Simulation summary

Crystal	Symmetry	Functional	Result
LaYNi2	Amm2	r2SCAN	mean Bader charge (La) 1.11 e; mean Bader charge (Y) 1.49 e; mean Bader charge (Ni) -1.30 e
LiCu2PdCl6	P1, no. 1	r2SCAN	net magnetic moment 0.10 μB/atom